- phosphorus pentaselenide (P₂Se₅) [P2₁/c]: DFT-PBE unit-cell edge length a 7.210 Å, b-axis length 22.382 Å, length of lattice vector c 6.251 Å, angle β between lattice vectors a and c 114.67 °
- chalcopyrite silver aluminum telluride: DFT-r2SCAN unit-cell edge length a 6.388 Å, length of lattice vector c 12.082 Å; vs experiment: a = 6.3, c = 11.84 Å (chalcopyrite, 298 K)
- FeSi-type osmium monosilicide [P2₁3]: r²SCAN+rVV10 unit-cell edge length a 4.746 Å; vs experiment: a = 4.729 Å (cubic FeSi type, 300 K)
- aluminum bromide (AlBr₃) [P2₁/c]: optB88-vdW unit-cell edge length a 7.500 Å, b-axis length 6.895 Å, length of lattice vector c 10.074 Å, angle β between lattice vectors a and c 96.77 °